Mg2TaN3, (100) film, about 10 Å thick ({11-20} on the underlying hexagonal axes), with Zn for the outermost Mg; TM; calculated lowest direct bandgap: 2.824 eV
As₂SSe₂ [R3̄m, no. 166]; LDA; calculated lowest direct bandgap: 0.480 eV
ScBiO₃ [P2₁/c, no. 14], (001) surface, d_slab = 3.8 Å; HSE; calculated lowest direct bandgap: 5.304 eV
Na3AuO2 [P42/mnm], (100) surface, 4.8 Å film; SOGGA; calculated lowest direct bandgap: 1.584 eV
KTl2Br3 [Immm], (010) surface, 16.4 Å film; mBEEF; calculated lowest direct bandgap: 3.701 eV
Na₃GaI₄ [I4/mmm, no. 139]; HSE12; calculated lowest direct bandgap: 2.959 eV; harmonic mean of the directional hole effective masses: 0.340 m_0
Ba₂MgBi₂ [Cmc2₁, no. 36]; HSEsol; calculated lowest direct bandgap: 0.885 eV; harmonic mean of the directional hole effective masses: 0.233 m_0
MgCd2SSe2 [Cmc21]; r2SCAN+D4; calculated lowest direct bandgap: 1.962 eV